Q: What does r2SCAN meta-GGA give for interstitial H in amorphous In-Ga-Zn-O with an In:Ga:Zn atomic ratio of 2:1:2 (remark: a learned potential made the glass; not checked against measurements)?
A: The standard deviation over sites of the lowest single-hop barrier (charge +1, the proton moves to another O) is 0.22 eV.